beta-Ga2O3 in C2/m, Be on Ga's site next to Zr on Ga's site, charge +1, spin 1/2, on the Ga site with 4 O at a mean 1.84 Å and the Ga site with 6 O at a mean 2.00 Å, about C1 symmetry, nucleus: Ga with 6 O at 1.91 to 2.11 Å, 2.11 Å from the atom with the most spin / HSE06 hybrid DFT (remark: the isotropic part lacks core polarization) / isotropic ⁶⁹Ga hyperfine coupling a -45.3 MHz / axial ⁶⁹Ga hyperfine coupling b (A∥ = a + 2b) -0.79 MHz
GaN, Mg–Ca complex (MgGa–CaGa), charge 0, spin 1, about C1 symmetry, nucleus: Ga with 4 N at 1.93 to 1.94 Å, 1.93 Å from the atom with the most spin / PBEsol on HSE06 geometries (remark: the isotropic part lacks core polarization) / isotropic ⁶⁹Ga hyperfine coupling a -37.6 MHz / axial ⁶⁹Ga hyperfine coupling b (A∥ = a + 2b) 1.19 MHz